Computed values

With r2SCAN meta-GGA, we obtain for Pd$_2$Pt$_3$Ga$_8$ (Cmmm) a R(450 nm) of 50 %, a R(550 nm) of 57 %, a R(633 nm) of 63 % and a R(650 nm) of 64 %.